Simulation summary

rock-salt KCl [Fm-3m] / derived from r²SCAN, and from the RPA on the lowest face (on RPBE's orbitals, with r²SCAN's relaxation) / Griffith fracture toughness (RPA): 0.0975 MPa √m
LiSrP [P63/mmc] / derived from r²SCAN, and from the RPA on the lowest face (on RPBE's orbitals, with r²SCAN's relaxation) / Griffith fracture toughness (RPA): 0.382 MPa √m
3R-YCuO2 / derived from r²SCAN, and from the RPA on the lowest face (on RPBE's orbitals, with r²SCAN's relaxation) / Griffith fracture toughness (RPA): 0.424 MPa √m